Computed values

According to r2SCAN + Landauer transport, the Mo-terminated A15 Mo3Al(001) / 7 atomic planes of N-terminated rock-salt TiN(111) / Mo-terminated A15 Mo3Al(001) junction (listed from the bottom up, matched at 3:10:3 surface cells, strained by up to 3.1%, close-packed rows parallel) (remark: this method missed its lab check on sharp joins of pure metals; an idealized interface; may not be converged; a lower structure may exist) has an AR of 4.98 fΩ m², a mean electron reflectance of 74.8 % and a Landauer–Büttiker conductance per unit area of 0.1502 ×10¹⁵ S/m².

At the LAK + Landauer transport level, the Σ15 (5-12)[11-2] symmetric tilt grain boundary in fcc Al (remark: the same calculation in r2SCAN missed its lab check) shows an AR of 0.314 fΩ m², a mean electron reflectance of 30.6 % and a Landauer–Büttiker conductance per unit area of 0.9744 ×10¹⁵ S/m².

According to PBEsol + Landauer transport, the Σ51 (551)[1-10] symmetric tilt grain boundary in fcc Ir (remark: the same calculation in r2SCAN missed its lab check) has an AR of 0.575 fΩ m², a mean electron reflectance of 53.7 % and a Landauer–Büttiker conductance per unit area of 0.9333 ×10¹⁵ S/m².

According to PBEsol with spin–orbit coupling + Landauer transport, the Σ25 (430)[001] symmetric tilt grain boundary in bcc W (remark: the same calculation in r2SCAN missed its lab check) has an AR of 1.09 fΩ m², a mean electron reflectance of 45.4 % and a Landauer–Büttiker conductance per unit area of 0.4180 ×10¹⁵ S/m².

According to r2SCAN + Landauer transport, the contact between two (001) faces of C54-phase TiSi2 with 6.8 interfacial oxygen atoms per square nanometer (listed from the bottom up, close-packed rows parallel, with a the shortest axis and c the longest) (remark: this method missed its lab check on sharp joins of pure metals; an idealized interface; a lower structure may exist) has an AR of 3.69 fΩ m², a mean electron reflectance of 66.5 % and a Landauer–Büttiker conductance per unit area of 0.1804 ×10¹⁵ S/m².

According to PBEsol + Landauer transport, the Ti-terminated rock-salt TiN(111) / L12 Al3Sc(111) junction (listed from the bottom up, matched at 4:1 surface cells, strained by up to 1.8%, close-packed rows parallel) (remark: the same calculation in r2SCAN missed its lab check on sharp joins of pure metals; an idealized interface) has an AR of 3.88 fΩ m², an average electron reflection probability R from the lower TiN side of 85.3 %, a mean electron reflection probability for incidence from the upper Al3Sc of 65.1 % and a Landauer–Büttiker conductance per unit area of 0.1939 ×10¹⁵ S/m².

At the r2SCAN + Landauer transport level, the Σ99 (771)[1-10] symmetric tilt grain boundary in fcc Au (remark: this method missed its lab check; a lower structure may exist; may depend on the cell's size) shows an AR of 0.109 fΩ m², a mean electron reflectance of 8.92 % and a Landauer–Büttiker conductance per unit area of 0.8198 ×10¹⁵ S/m².

According to LAK + Landauer transport, the Σ35 (513)[11-2] symmetric tilt grain boundary in CsCl-type IrAl (remark: the same calculation in r2SCAN missed its lab check on pure metals' clean boundaries; may not be converged) has an AR of 9.26 fΩ m², a mean electron reflectance of 72.4 % and a Landauer–Büttiker conductance per unit area of 0.07816 ×10¹⁵ S/m².

According to LAK + Landauer transport, the bcc Mo(110)/O/bcc Mo(110) junction with 14.2 O atoms per nm² (listed from the bottom up, close-packed rows parallel) (remark: the same calculation in r2SCAN missed its lab check on sharp joins of pure metals; an idealized interface) has an AR of 4.55 fΩ m², a mean electron reflectance of 83.6 % and a Landauer–Büttiker conductance per unit area of 0.1836 ×10¹⁵ S/m².

According to r2SCAN + Landauer transport, the Σ59 (7-13)[11-2] symmetric tilt grain boundary in rock-salt HfN (remark: this method missed its lab check on pure metals' clean boundaries; may not be converged) has an AR of 1.79 fΩ m², a mean electron reflectance of 66.8 % and a Landauer–Büttiker conductance per unit area of 0.3722 ×10¹⁵ S/m².

At the LAK + Landauer transport level, the Σ53 (950)[001] symmetric tilt grain boundary in bcc Ta (remark: the same calculation in r2SCAN missed its lab check; may depend on the cell's size) shows an AR of 0.745 fΩ m², a mean electron reflectance of 55.3 % and a Landauer–Büttiker conductance per unit area of 0.7421 ×10¹⁵ S/m².

According to r2SCAN + Landauer transport, the Σ31 (51-60)[0001] symmetric tilt grain boundary in hcp Ru (remark: this method missed its lab check; a lower structure may exist; may not be converged) has an AR of 0.682 fΩ m², a mean electron reflectance of 49.5 % and a Landauer–Büttiker conductance per unit area of 0.7267 ×10¹⁵ S/m².

At the PBEsol + Landauer transport level, the hcp Ru(0001) / one sheet of graphene / hcp Ru(0001) junction (listed from the bottom up, matched at 13:16:13 surface cells, strained by up to 0.5%, each crystal's close-packed rows turned from the last one's by 14° then 14°, taking the sheet's zigzag rows) (remark: the same calculation in r2SCAN missed its lab check on sharp joins of pure metals; an idealized interface; a layer is distorted or partly rebuilt) shows an AR of 2.24 fΩ m², a mean electron reflectance of 78.9 % and a Landauer–Büttiker conductance per unit area of 0.3530 ×10¹⁵ S/m².

According to LAK + Landauer transport, the fcc Cu (bottom) / fcc Rh (top) interface on (001) planes (listed from the bottom up, matched at 10:9 surface cells, strained by up to 0.4%, each crystal's close-packed rows turned from the last one's by 18°) (remark: the same calculation in r2SCAN missed its lab check; an idealized interface) has an AR of 0.529 fΩ m², a R̄ (incident from bottom Cu) of 23.3 %, a ⟨R⟩ for electrons impinging from the top Rh lead of 65.4 % and a Landauer–Büttiker conductance per unit area of 0.8380 ×10¹⁵ S/m².

According to LAK + Landauer transport, the asymmetric 46.4° grain boundary (12 -11 5)/(16 -3 -5) (Σ29) in CsCl-type NiAl (remark: the same calculation in r2SCAN missed its lab check on pure metals' clean boundaries) has an AR of 0.707 fΩ m², an average electron reflection coefficient, incident from the (12 -11 5) grain of 43.6 %, an average electron reflection coefficient, incident from the (16 -3 -5) grain of 40.5 % and a Landauer–Büttiker conductance per unit area of 0.5945 ×10¹⁵ S/m².

According to PBEsol + Landauer transport, the (118)[1-10] symmetric tilt grain boundary in C11b MoSi2 (remark: the same calculation in r2SCAN missed its lab check on pure metals' clean boundaries; sensitive to the cell, as the crystal has few channels) has an AR of 9.81 fΩ m², a mean electron reflectance of 59.9 % and a Landauer–Büttiker conductance per unit area of 0.06105 ×10¹⁵ S/m².

At the PBEsol + Landauer transport level, the asymmetric 52.2° grain boundary (3 -4 0)/(2 -11 10) (Σ75) in fcc Cu (remark: the same calculation in r2SCAN missed its lab check; may depend on the cell's size; a form of nearly equal energy has another resistance; may not be converged) shows an AR of 0.195 fΩ m², a mean electron reflectance of 18.6 % and a Landauer–Büttiker conductance per unit area of 0.9518 ×10¹⁵ S/m².

At the PBEsol + Landauer transport level, the (411) twin boundary in θ-CuAl2 (remark: the same calculation in r2SCAN missed its lab check on pure metals' clean boundaries; may include another fault beside the boundary) shows an AR of 0.855 fΩ m², a mean electron reflectance of 45.3 % and a Landauer–Büttiker conductance per unit area of 0.5292 ×10¹⁵ S/m².

According to PBEsol + Landauer transport, the CsCl-type NiAl(110) / about 10 Å of melt-quenched W2N / CsCl-type NiAl(110) junction (the lowest in energy of 3 small samples, listed from the bottom up, close-packed rows parallel) (remark: the same calculation in r2SCAN missed its lab check on sharp joins of pure metals; a learned potential made the glass; the film has reacted with the leads) has an AR of 2.81 fΩ m², a mean electron reflectance of 74.6 % and a Landauer–Büttiker conductance per unit area of 0.2657 ×10¹⁵ S/m².

According to LAK + Landauer transport, the fcc Cu(111)/hcp Ti(0001) (2 atomic layers)/fcc Cu(111) stack (listed from the bottom up, matched at 4:3:4 surface cells, strained by up to 0.4%, each crystal's close-packed rows turned from the last one's by 30° then 30°, the two leads twinned) (remark: the same calculation in r2SCAN missed its lab check on sharp joins of pure metals; an idealized interface; a lower structure may exist) has an AR of 3.81 fΩ m², a mean electron reflectance of 81.0 % and a Landauer–Büttiker conductance per unit area of 0.2127 ×10¹⁵ S/m².

At the LAK + Landauer transport level, the fcc Ir(111) / one sheet of graphene / fcc Ir(111) junction (listed from the bottom up, matched at 13:16:13 surface cells, strained by up to 0.2%, each crystal's close-packed rows turned from the last one's by 14° then 14°, the two leads aligned, taking the sheet's zigzag rows) (remark: the same calculation in r2SCAN missed its lab check on sharp joins of pure metals; an idealized interface; a layer is distorted or partly rebuilt; a lower structure may exist) shows an AR of 2.60 fΩ m², a mean electron reflectance of 82.9 % and a Landauer–Büttiker conductance per unit area of 0.3191 ×10¹⁵ S/m².

At the PBEsol with spin–orbit coupling + Landauer transport level, the CsCl-type RuAl(110) / C11b WSi2(110) junction (listed from the bottom up, matched at 11:8 surface cells, strained by up to 2.1%, each crystal's close-packed rows turned from the last one's by 13°) (remark: the same calculation in r2SCAN missed its lab check on sharp joins of pure metals; an idealized interface; sensitive to the cell, as the crystal has few channels) shows an AR of 9.87 fΩ m², an average electron reflection probability R from the lower RuAl side of 94.6 %, a mean electron reflection probability for incidence from the upper WSi2 of 44.7 % and a Landauer–Büttiker conductance per unit area of 0.07057 ×10¹⁵ S/m².

At the LAK + Landauer transport level, two CsCl-type RuAl(110) electrodes joined by 3.2 Cl atoms per nm² (listed from the bottom up, close-packed rows parallel) (remark: the same calculation in r2SCAN missed its lab check on sharp joins of pure metals; an idealized interface) shows an AR of 0.895 fΩ m², a mean electron reflectance of 54.8 % and a Landauer–Büttiker conductance per unit area of 0.6123 ×10¹⁵ S/m².

According to LAK + Landauer transport, the Σ33 (554)[1-10] symmetric tilt grain boundary in bcc Nb (remark: the same calculation in r2SCAN missed its lab check) has an AR of 0.551 fΩ m², a mean electron reflectance of 50.4 % and a Landauer–Büttiker conductance per unit area of 0.9142 ×10¹⁵ S/m².